Compound, Symmetry, Case, measured, Method, Calculated minimum direct band gap [eV]
ordered In0.5Al0.5N, "R3m, No. 160", "(0001) biaxial strain, ε_∥ = +3%, ε_⊥ = 0", "In0.5Al0.5N (alloy, wurtzite, P63mc): optical gap 2.56 eV (film, sputtered on sapphire, degenerate n-type 10^20-10^21 cm-3, Burstein-Moss shifted)", r2SCAN+rVV10, 1.110
wurtzite MgSe, P63mc, at 4.5 GPa, "MgSe (zincblende, F-43m) at ambient pressure: band gap 4.0 eV", GW (G0W0 from PBE), 4.438
zinc-blende AlAs, -, "(110) biaxial strain, ε_∥ = +1.5%, ε_⊥ = 0", "unstrained AlAs (zincblende, F-43m): smallest direct gap 3.14 eV (300 K, transmission)", GW (G0W0 from LDA), 2.198
zinc-blende AlP, "F-43m, No. 216", +1.2% isotropic strain within the (001) plane, "unstrained AlP (F-43m): smallest direct gap 3.6 eV (298 K, at zone centre)", r²SCAN, 3.750
half-Heusler TaFeSb, -, -, -, LDA, 1.616
HfSiC2, R3m, +2.4% biaxial strain in the (0001) plane, -, SCAN, 1.693
tetragonal PbTiO3, P4mm, at 8 GPa, -, HSE06, 2.878
AlBP2, R3m, +1% uniaxial strain along [11-20], -, HSE06, 2.253